First-principles data

r²SCAN gives substitutional Ag on the Si site (AgSi) in wadsleyite (Mg$_2$SiO$_4$) in Imma (1 in every 8 substituted) a substitution energy E$_{sub}$ of 11.99 eV.
AM05 predicts that substitutional Sn on the Pd site (SnPd) in CsCl-type PdAl (1 in every 16 substituted) (remark: doubtful: it includes the strain energy of another functional's geometry) has a substitution energy E$_{sub}$ of 2.93 eV.
r2SCAN+D3(BJ)-ATM gives substitutional B on the C site (B$_\text{C}$) in V$_4$C$_2$PS in P-6m2 (1 in every 8 substituted) a substitution energy E$_{sub}$ of 0.12 eV.
r2SCAN+rVV10 predicts that substitutional Pb on the Mg site (PbMg) (13-fold site) in Mg-Ga compound Mg$_2$Ga in P-62m (1 in every 18 substituted) has a substitution energy E$_{sub}$ of 0.67 eV.